According to DFT (LDA), the (111) γ′-TaCo$_{3}$ surface (8.3 Å thick layer) has a density of states within about 0.2 eV of the Fermi energy of 1.632 states/eV per atom.

According to DFT-PBEsol, P substituting for S in zinc monosulfide (R3m, #160) ((111)-oriented, in-plane biaxial strain of -1%, 1 of 16 sites doped) has a calculated maximum gap around the Fermi energy of 1.937 eV and a calculated HOMO-LUMO energy gap ΔE$_{HL}$ of 0.000 eV. In the lab, undoped ZnS (phase not stated) shows a band gap of 3.68 eV (300 K).

According to DFT (LDA), the (001) AgCu surface (P4/nmm, #129) (14.3 Å thick layer) has a density of states within about 0.2 eV of the Fermi energy of 0.307 states/eV per atom.

According to DFT (LDA), a 2D sheet of ordered WS$_{1.5}$Se$_{0.5}$ (Cm, #8) (1 layer thick) has a hole eff. mass (directional harmonic avg.) of 0.447 m₀.

According to DFT-PBEsol, La$_{3}$Ti$_{2}$AlO$_{9}$ (P$\bar{3}$m1, #164) has a density of states within about 0.4 eV of the Fermi energy of 0.314 states/eV per atom, a near-E$_{F}$ spin polarization of 18.70 % and a maximum site-projected spin moment of 0.513 μB.

According to PBE+D3(BJ), the (101) surface of Na4SSe (P4/mmm) (11.5 Å film) has an E$_{vac}$ − E$_{VBM}$ of 3.99 eV.

According to DFT-PBE, HfZrTi$_{2}$O$_{8}$ (P2, #3) has a low-frequency dielectric constant of 27.6.

At the DFT-PBE level, the (0001) δ-Ni$_{2}$Al$_{3}$ surface (P$\bar{3}$m1, #164) (14.8 Å thick layer) (remark: doubtful) shows a density of states within about 0.2 eV of the Fermi energy of 0.259 states/eV per atom.